{"formula": "diamond cubic Si", "sg": "Fd-3m, no. 227", "case": "S–S complex (S_Si–S_Si), overall spin moment 1 μB when the defect charge is +1, 0 μB when it is 0", "xc": "DD-r2SCAN", "remark": "depends on the cell's size; such barriers missed their lab check, and real ones can be far lower", "non-radiative electron-capture barrier by Marcus theory, starting from charge state +1 [eV]": 0.42}